First-principles data

When the C self-interstitial next to substitutional B in diamond (C) (charge 0, spin 1/2, about Cs symmetry, nucleus: C with 2 C at 1.25 to 1.35 Å and 1 B at 1.54 Å, part of the defect and with the most spin) is calculated with r2SCAN on HSE06 geometries (remark: in a test radical the isotropic part was over 25% off the all-electron value), the A_iso(¹³C) is 147 MHz and the dipolar ¹³C hyperfine coupling constant T (A∥ = a_iso + 2T) is 80.7 MHz.

We ran r2SCAN+rVV10 on HBr on the fully Si–F terminated Si(111) surface (coverage 0.87 per nm², intact) (remark: not checked against measurements; an idealized termination) and found that its binding energy to the surface (negative if bound) is -0.12 eV.

We ran r²SCAN on a Zn atom (bonded to 4 O; 2.79 Å from the defect) at interstitial H (charge -1; as H on metal; nearest metals Ga at 1.8 Å, Zn at 1.8 Å, Zn at 2.8 Å, In at 2.9 Å and Ga at 3.1 Å) in amorphous mixed oxide of indium, gallium and zinc in the atomic proportions 1:3:2 (remark: such values missed their lab check; a learned potential made the glass; usually not the lowest form at this charge) and found that its C_Q (e²qQ/h) of ⁶⁷Zn is -16.4 MHz and its quadrupolar asymmetry parameter ηQ is 0.41.

When a Si-on-Y substitution next to a N-on-O substitution in bixbyite Y2O3 (charge +3, C1 symmetry, local vibrational mode: the 3rd highest of 5) is calculated with r²SCAN, the fractional contribution of the defect's silicon atom to the kinetic energy of the mode is 0.41, the modal KE fraction (O neighbour, 1.66 Å from defect Si) is 0.33, the modal KE fraction (O neighbour, 1.65 Å from defect Si) is 0.14, the modal KE fraction (O neighbour, 1.64 Å from defect Si) is 0.07, the fractional contribution of the defect's nitrogen atom to the kinetic energy of the mode is 0.02 and the vibration angle of the defect's Si atom from a ⟨100⟩ direction is 26 deg.